First-principles data

r2SCAN+rVV10 run on titanium ruthenium boride Ti2RuB2 (P4/mbm) finished: average volume per atom = 10.8 Å³/atom
HISS+SOC run on BaAlAs2O8 (P-3m1) finished: average volume per atom = 14.6 Å³/atom